amorphous In2O3 with one O atom replaced by F, at an O site with original In–O bond lengths of 2.12, 2.13, 2.26 and 2.36 Å by HISS (remark: a learned potential made the glass; not checked against measurements; one site in one model) => Fermi level, counted upwards from the conduction band minimum, at which the ion takes two electrons and parts into a neutral O vacancy and a distant ion (charge +1) 0.31 eV
cubic diamond (carbon), substitutional Ni, charge +1, spin 1/2, about C2v symmetry, nucleus: C with 4 C at 1.51 to 1.55 Å, 2.62 Å from the atom with the most spin, mean of 4 alike by HSE06 hybrid DFT => principal ¹³C hyperfine value (smallest in size) 3.98 MHz, principal ¹³C hyperfine value (middle in size) 4.55 MHz, principal ¹³C hyperfine value (largest in size) 8.15 MHz, core-polarization part of the isotropic ¹³C hyperfine coupling -1.13 MHz
amorphous In-Ga-Zn oxide (In:Ga:Zn = 5:1:6), O atom (bonded to 2 In and 2 Zn at 2.00 to 2.35 Å), defect-free, quenched sample 5 by HSE06 on r²SCAN geometries (remark: such values missed their lab check; a learned potential made the glass) => quadrupole coupling C_Q of ¹⁷O 3.87 MHz
single Ni adatom on fully H-passivated 4H-SiC(0001), one H on every outermost Si atom by r²SCAN+rVV10 (remark: this method missed its lab check on metal adatoms) => adsorption energy from the free atom (negative if bound) -2.872 eV
an O vacancy near the interface of nitrided SiO2 on Si(001), 1.1 Å into the amorphous SiO2 from interface 1, at a site bonded to 2 Si by TASK (remark: one site in one model; shallow levels aren't counted) => stable charge across the gap of Si 0.00 e
amorphous In-Ga-Zn-O (In:Ga:Zn = 1:1:2), O atom (bonded to 2 In and 1 Zn; 3.84 Å from the defect) at an O vacancy (charge +2; the missing O was bonded to 2 In and 2 Zn; nearest metals Zn at 2.3 Å, In at 2.3 Å, In at 2.3 Å, Zn at 2.8 Å and Zn at 3.2 Å) by LAK on r²SCAN geometries (remark: such values missed their lab check; a learned potential made the glass) => quadrupole coupling C_Q of ¹⁷O 5.13 MHz
Si (silicon), complex of an interstitial Mn atom and substitutional Au, lowest formation energy configuration for each q by r2SCAN meta-GGA => relaxation volume (charge 0) 10.0 Å³, slope of the formation energy with tensile biaxial strain in the (001) plane (charge 0, minimum over orientations) -88 meV/%, slope of the formation energy with tensile biaxial strain in the (001) plane (charge 0, maximum over orientations) -54 meV/%, slope of the formation energy with tensile strain under uniaxial stress along [110] (charge 0, minimum over orientations) -55 meV/%, slope of the formation energy with tensile strain under uniaxial stress along [110] (charge 0, maximum over orientations) 5 meV/%
bare β-Si3N4(10-10), surface N atom (bonded to 3 Si; 2.0 Å below the adsorbate-free surface's top heavy atom) beside reacted aniline (split into C6H6N (on Si) and H (on N)), coverage 0.76 per nm² by r²SCAN ΔSCF on r²SCAN+rVV10 geometries (remark: its lab check passed, but had no case like this; other products may be lower) => core-level N 1s binding energy (from the vacuum level of the adsorbate-free surface, calibrated to one measured line) 402.85 eV, core-level N 1s binding-energy shift (relative to the substrate's own line) -0.66 eV, initial-state part of the N 1s shift (relative to the substrate's own line) -0.60 eV, final-state (screening) part of the N 1s shift (relative to the substrate's own line) -0.06 eV
an adlayer of RuCp on Al/Ru-terminated RuAl(110), 1.01 nm² cell by RPBE//rev-vdW-DF2 (remark: not checked against measurements; a forced packing, past saturation) => mean formation energy per adsorbate (4.9 per nm², against Ru(s), CH4(g) and H2(g)) 7.69 eV
amorphous In-Ga-Zn oxide (In:Ga:Zn = 3:2:1), O atom (neighbours Ga at 1.90 Å (which has 4 O), In at 2.28 Å (5 O), In at 2.34 Å (6 O), In at 2.35 Å (5 O); 2.48 Å from the defect) at an O vacancy (charge 0; the missing O was bonded to 4 In; nearest metals In at 1.7 Å, In at 2.1 Å, In at 2.1 Å, In at 2.3 Å and Ga at 3.3 Å) by LAK on r²SCAN geometries (remark: such values missed their lab check; a learned potential made the glass) => quadrupole coupling C_Q of ¹⁷O -1.93 MHz, field-gradient asymmetry η 0.32
interstitial-type O defect near the boundary of non-crystalline ZrO2 on non-crystalline Al2O3, 1.2 Å inside amorphous Al2O3 from interface 2, 1×Al + 1×O + 1×Zr bonding in charge state 0, 2×Al + 1×Zr in charge state -2 by HSE06 hybrid DFT (remark: one site in one model; the defect moves or rebonds away from this site; not converged with the cell's size; its depth differs with its charge; this method missed its lab check) => transition level above valence band of amorphous ZrO2 (0/-2) 2.16 eV, transition level below conduction band of amorphous ZrO2 (0/-2) 2.90 eV, transition level above valence band of amorphous Al2O3 (0/-2) 1.81 eV, transition level below conduction band of amorphous Al2O3 (0/-2) 3.63 eV
Ru (ruthenium) (P63/mmc, no. 194), Ti_Ru + H_i defect complex, 96-site supercell, pair separation 1.98 Å, 4 common host neighbors, H coordinated by 5 Ru by RPBE on rescaled r²SCAN geometries (remark: not checked against measurements) => binding energy (positive if they attract) 0.152 eV